DFT results

OH-terminated amorphous SiO₂ (4.1 OH nm⁻²), C atom (in a molecule with no bond to the surface; bonded to O and Mo; one of 6 alike) of intact adsorbed Mo(CO)6, coverage 0.69 per nm²
functional: HSE06 ΔSCF on r2SCAN+rVV10 geometries
remark: not checked against measurements; one small patch, and a learned potential made the glass; the surface is metastable, as it has a lower form
core-level C 1s binding-energy shift (relative to C bonded to O and Mo in gaseous hexacarbonylmolybdenum): -0.60 eV

0.25 ML O(hcp)/Ru(0001)-(2×2), C atom (bonded to 3 C, and to 2 Ru of the surface) of intact adsorbed benzaldehyde, coverage 0.99 per nm²
functional: RPBE ΔSCF on r2SCAN+rVV10 geometries
remark: not checked against measurements; a bond of the surface opens
core-level C 1s binding-energy shift (relative to C bonded to 3 C in gaseous benzaldehyde, after adding the adsorbate-free surface's work function): -1.27 eV

clean α-Al₂O₃(0001) slab, C atom (in C4H12NSi; bonded to 3 H and C; one of 2 alike) of reacted SiH3(NEt2) (split into C4H12NSi (on Al and O) and H (on Al)), coverage 0.73 per nm²
functional: PBEsol ΔSCF on r2SCAN+rVV10 geometries
remark: not checked against measurements; other products may be lower
core-level C 1s binding-energy shift (relative to C bonded to 3 H and C in gaseous SiH3(NEt2)): -0.51 eV

Si(100)-(2×1) with every dimer capped by one OH and one H, the OH groups aligned on one side of the row, C atom (in C5H8O2; bonded to H and 2 C) of reacted acetylacetone (enol) (inserted into a surface Si-Si bond), coverage 0.85 per nm²
functional: HSE06 ΔSCF on r2SCAN+rVV10 geometries
remark: not checked against measurements; other products may be lower
C 1s CLS vs. gaseous acetylacetone (C site bonded to H and 2 C): -1.50 eV

bare Mo(110), C atom (bonded to 3 H and C) of intact adsorbed EtSH, coverage 0.89 per nm²
functional: RPBE ΔSCF on r2SCAN+rVV10 geometries
remark: not checked against measurements; at best metastable, as a reacted form is lower; the hole is probably overscreened in this small cell; a charge-transfer final state, so the main line may lie higher
core-level C 1s binding-energy shift (relative to C bonded to 3 H and C in gaseous EtSH, after adding the adsorbate-free surface's work function): -1.02 eV

hydroxylated monoclinic HfO₂(-111) surface (2.3 terminal OH/nm², 2.3 bridging OH/nm²), C atom (bonded to 3 H and S) of intact adsorbed MeSO3H, coverage 0.76 per nm²
functional: HSE06 ΔSCF on r2SCAN+rVV10 geometries
remark: not checked against measurements; at best metastable, as a reacted form is lower
C 1s binding energy shift with respect to C bound to 3 H and one S in gaseous methanesulfonic acid: 0.12 eV

Ir(111) with one fcc-bound O atom per four top-layer Ir atoms (2×2 periodicity), C atom (bonded to H and 2 C, and to Ir of the surface; C-C 1.42 to 1.47 Å, C-surface Ir 2.30 Å; one of 2 alike) of intact adsorbed benzene, coverage 0.98 per nm²
functional: PBEsol ΔSCF on r2SCAN+rVV10 geometries
remark: not checked against measurements; a bond of the surface opens
core-level C 1s binding-energy shift (relative to C bonded to H and 2 C in gaseous C6H6, after adding the adsorbate-free surface's work function): -0.27 eV